{"compound": "Pb2HgO2(SO4)", "space_group": "P-1", "method": "r2SCAN+rVV10", "conduction-band effective mass [mₑ]": 0.75}
{"compound": "Ba3CdPu2O9", "space_group": "P-3m1, no. 164", "method": "r2SCAN meta-GGA", "conduction-band effective mass [mₑ]": 32.00}
{"compound": "Rb2ZrSeS2", "space_group": "Cmcm, no. 63", "method": "r2SCAN+rVV10", "conduction-band effective mass [mₑ]": 0.81}
{"compound": "CoV3(PO4)6", "space_group": "P1, no. 1", "method": "r2SCAN+U", "conduction-band effective mass [mₑ]": 10.00}
{"compound": "C8H7BrClNO", "space_group": "P21/c, no. 14", "method": "r2SCAN+rVV10", "conduction-band effective mass [mₑ]": 3.40}
{"compound": "LiRaH3", "space_group": "Pm-3m, no. 221", "method": "r2SCAN meta-GGA", "conduction-band effective mass [mₑ]": 0.34}
{"compound": "Sr5MnS6", "space_group": "C2/m, no. 12", "method": "r2SCAN+rVV10", "conduction-band effective mass [mₑ]": 0.53}
{"compound": "Sr2Mg2P3", "space_group": "C2/m, no. 12", "method": "r2SCAN meta-GGA", "conduction-band effective mass [mₑ]": 0.65}
{"compound": "C12H14N2", "space_group": "P21, no. 4", "method": "r2SCAN+rVV10", "conduction-band effective mass [mₑ]": 2.90}
{"compound": "Sr2DyMoO6", "space_group": "P21/c, no. 14", "method": "r2SCAN+U", "conduction-band effective mass [mₑ]": 1.00}
{"compound": "BaGe7N10", "space_group": "Pc", "method": "r2SCAN meta-GGA", "conduction-band effective mass [mₑ]": 0.30}
{"compound": "YRuF6", "space_group": "C2/m, no. 12", "method": "r2SCAN meta-GGA", "conduction-band effective mass [mₑ]": 9.80}
{"compound": "C29H35NO6", "space_group": "P1, no. 1", "method": "r2SCAN+rVV10", "conduction-band effective mass [mₑ]": 18.00}
{"compound": "Tl2HfI5Cl", "space_group": "I4mm, no. 107", "method": "r2SCAN+rVV10", "conduction-band effective mass [mₑ]": 1.00}
{"compound": "C7H9LiO9S", "space_group": "P-1", "method": "r2SCAN+rVV10", "conduction-band effective mass [mₑ]": 9.40}
{"compound": "C6H4Cl8N2P4", "space_group": "P21/c, no. 14", "method": "r2SCAN+rVV10", "conduction-band effective mass [mₑ]": 1.80}
{"compound": "C6H7N3OS", "space_group": "P-1, no. 2", "method": "r2SCAN+rVV10", "conduction-band effective mass [mₑ]": 7.00}
{"compound": "Na2LiCrF6", "space_group": "P21/c, no. 14", "method": "r2SCAN+U", "conduction-band effective mass [mₑ]": 14.00}
{"compound": "Mg3Si4O10(O2)", "space_group": "Cc, no. 9", "method": "r2SCAN+rVV10", "conduction-band effective mass [mₑ]": 6.90}
{"compound": "Tl3Mn2Cl7", "space_group": "I4/mmm, no. 139", "method": "r2SCAN+U+rVV10", "conduction-band effective mass [mₑ]": 0.64}
{"compound": "Bi3TeBr7", "space_group": "P3m1", "method": "r2SCAN+rVV10", "conduction-band effective mass [mₑ]": 0.43}
{"compound": "Cs2CaIBr3", "space_group": "Immm, no. 71", "method": "r2SCAN+rVV10", "conduction-band effective mass [mₑ]": 0.41}
{"compound": "Ca2O(SO4)", "space_group": "C2/m, no. 12", "method": "r2SCAN meta-GGA", "conduction-band effective mass [mₑ]": 0.69}
{"compound": "meridianiite (MgSO4·11H2O)", "method": "r2SCAN+rVV10", "conduction-band effective mass [mₑ]": 0.56}
{"compound": "GaH2P3O10·2H2O", "space_group": "P2/c", "method": "r2SCAN+rVV10", "conduction-band effective mass [mₑ]": 0.51}
{"compound": "ordered In0.5Al0.5Te", "space_group": "I-42d, no. 122", "method": "r2SCAN+rVV10", "conduction-band effective mass [mₑ]": 0.37}
{"compound": "PrNdO2Cl2", "space_group": "P4mm, no. 99", "method": "r2SCAN meta-GGA", "conduction-band effective mass [mₑ]": 0.52}
{"compound": "LiEu4(CN2)3I3", "space_group": "P63/mmc, no. 194", "method": "r2SCAN meta-GGA", "conduction-band effective mass [mₑ]": 1.80}
{"compound": "CaYO2(O2)", "space_group": "Cm, no. 8", "method": "r2SCAN meta-GGA", "conduction-band effective mass [mₑ]": 3.30}
{"compound": "CaB2TeO6", "space_group": "R-3", "method": "r2SCAN meta-GGA", "conduction-band effective mass [mₑ]": 1.10}
{"compound": "CsPbI2F", "space_group": "P4/mmm, no. 123", "method": "r2SCAN+rVV10", "conduction-band effective mass [mₑ]": 0.23}
{"compound": "C7H10N2", "space_group": "P21/c, no. 14", "method": "r2SCAN+rVV10", "conduction-band effective mass [mₑ]": 3.90}